First-principles data

[HSE06 (partly with r2SCAN force constants) + T-matrix] wurtzite AlN (space group P63mc), Fe on Al's site, charge +1, 4 unpaired electrons (remark: not checked against measurements; the defect's scattering is probably a little low; a charged defect's resonance can depend on the cell's size; leaves out scattering by the defect's spin or reorientation): minimum resonant phonon-scattering frequency, sharp or broad, from the phase shifts δ(ω) = 6.3 THz
[r2SCAN + T-matrix] 3C-SiC (space group F-43m), O on C's site, charge +2 (remark: not checked against measurements; the defect's scattering is probably a little low; a charged defect's resonance can depend on the cell's size): minimum resonant phonon-scattering frequency, sharp or broad, from the phase shifts δ(ω) = 6.2 THz